First-principles data

Within r2SCAN, Ge₂Mn₃Sr (space group P6₃/mmc) is found to have an average Sr Bader charge of 1.38 e, an average Mn Bader charge of 0.39 e and an average Ge Bader charge of -1.28 e.
Within r2SCAN, Ag₂Ga₅ (space group R-3m) is found to have an average Ag Bader charge of -0.13 e and an average Ga Bader charge of 0.05 e.
Within r2SCAN+U, F₆LiMo (space group C2/m) is found to have an average Li Bader charge of 0.93 e, an average Mo Bader charge of 3.02 e and an average F Bader charge of -0.66 e.
Ag₂NiO₆Te (space group P-1) was studied in r2SCAN+U, where its average Ag Bader charge equals 1.00 e, its average Ni Bader charge equals 1.42 e, its average Te Bader charge equals 3.36 e and its average O Bader charge equals -1.13 e.
Within r2SCAN, BaLa₅Zn₄ (space group P4/mmm) is found to have an average Ba Bader charge of 0.44 e, an average La Bader charge of 0.88 e and an average Zn Bader charge of -1.21 e.
Ag₂Sc₂Se₆U (space group C2/m) was studied in r2SCAN+rVV10, where its average Ag Bader charge equals 0.39 e, its average Sc Bader charge equals 1.79 e, its average U Bader charge equals 1.95 e and its average Se Bader charge equals -1.05 e.
Within r2SCAN+U, K2Cu3FeF12 (space group P1) is found to have an average K Bader charge of 0.93 e, an average Cu Bader charge of 1.57 e, an average Fe Bader charge of 2.15 e and an average F Bader charge of -0.73 e.
Ga₅Ir₆Mg (space group Cmmm) was studied in r2SCAN, where its average Mg Bader charge equals 1.64 e, its average Ir Bader charge equals -1.00 e and its average Ga Bader charge equals 0.88 e.
CaGeNi₄ (space group Cmmm) was studied in r2SCAN, where its average Ca Bader charge equals 1.36 e, its average Ni Bader charge equals -0.29 e and its average Ge Bader charge equals -0.18 e.
Within r2SCAN, AsPd₄Sn₃Sr₂ (space group P-4m2) is found to have an average Sr Bader charge of 1.44 e, an average Pd Bader charge of -0.76 e, an average Sn Bader charge of 0.21 e and an average As Bader charge of -0.46 e.
Within r2SCAN, Mg14HfZn (space group P-6m2) is found to have an average Mg Bader charge of 0.63 e, an average Hf Bader charge of -6.29 e and an average Zn Bader charge of -2.27 e.
Within r2SCAN+U, TlNiAtO6 (space group P312) is found to have an average Tl Bader charge of 1.75 e, an average Ni Bader charge of 1.39 e, an average At Bader charge of 3.25 e and an average O Bader charge of -1.06 e.
Within r2SCAN, CaPdPtSr (space group Amm2) is found to have an average Sr Bader charge of 1.31 e, an average Ca Bader charge of 1.37 e, an average Pd Bader charge of -1.17 e and an average Pt Bader charge of -1.51 e.
Within r2SCAN, Cu₅Pd₅Pt₂ (space group C2/m) is found to have an average Pd Bader charge of -0.15 e, an average Pt Bader charge of -0.33 e and an average Cu Bader charge of 0.29 e.
Within r2SCAN, Ga₂In (space group Cmmm) is found to have an average In Bader charge of 0.17 e and an average Ga Bader charge of -0.09 e.
Within r2SCAN, Ba3(UO2)2(As2O7)(AsO4)2 (space group C2/c) is found to have an average Ba Bader charge of 1.71 e, an average U Bader charge of 3.08 e, an average As Bader charge of 2.80 e and an average O Bader charge of -1.18 e.
Cs₂LuP₂S₇ (space group C2) was studied in r2SCAN+rVV10, where its average Cs Bader charge equals 0.83 e, its average Lu Bader charge equals 2.02 e, its average P Bader charge equals 1.50 e and its average S Bader charge equals -0.95 e.
Within r2SCAN, F₄K₂O₂Te (space group I4/m) is found to have an average K Bader charge of 0.90 e, an average Te Bader charge of 3.52 e, an average O Bader charge of -1.18 e and an average F Bader charge of -0.74 e.
AlMnSe₅Sr₂ (space group Cmc2₁) was studied in r2SCAN+rVV10, where its average Sr Bader charge equals 1.51 e, its average Mn Bader charge equals 1.21 e, its average Al Bader charge equals 2.23 e and its average Se Bader charge equals -1.29 e.
Ca₃Co₄Sn₄ (space group I-43m) was studied in r2SCAN, where its average Ca Bader charge equals 1.36 e, its average Co Bader charge equals -0.40 e and its average Sn Bader charge equals -0.62 e.
AlAu₆Cu₅ (space group P2/m) was studied in r2SCAN, where its average Cu Bader charge equals 0.34 e, its average Au Bader charge equals -0.61 e and its average Al Bader charge equals 1.98 e.
Al₁₁PdY (space group C2/m) was studied in r2SCAN, where its average Y Bader charge equals 1.57 e, its average Pd Bader charge equals -2.87 e and its average Al Bader charge equals 0.12 e.
Within r2SCAN, GaSe₈Ti₄ (space group F-43m) is found to have an average Ga Bader charge of 1.09 e, an average Ti Bader charge of 1.64 e and an average Se Bader charge of -0.96 e.
Cu₉MgSb₂ (space group R-3m) was studied in r2SCAN, where its average Mg Bader charge equals 1.62 e, its average Cu Bader charge equals -0.18 e and its average Sb Bader charge equals -0.02 e.